| Crystal | System | Theory | Remark | Result |
|---|---|---|---|---|
| D019 Al3Y(0001) under a thin melt-quenched Al2O3 layer | layer areal density 51 atoms/nm², average of 2 samples, 137 Å² in-plane cell | r2SCAN meta-GGA | a learned potential made the layer | average length of the Al–Al bonds joining the added atoms to the substrate 2.65 Å; mean interatomic distance of bonded Al–O pairs linking added atoms and substrate 1.87 Å; mean interatomic distance of bonded Y–O pairs linking added atoms and substrate 2.35 Å |
| Pmmn Cu3Al(100) under a thin melt-quenched Al2O3 layer | layer of 49 atoms per nm², mean of 2 samples, 92 Å² surface cell, with the a axis shorter than b | r2SCAN meta-GGA | a learned potential made the layer | average length of the Al–Al bonds joining the added atoms to the substrate 2.75 Å; mean interatomic distance of bonded Al–O pairs linking added atoms and substrate 1.83 Å; mean interatomic distance of bonded Cu–Al pairs linking added atoms and substrate 2.66 Å |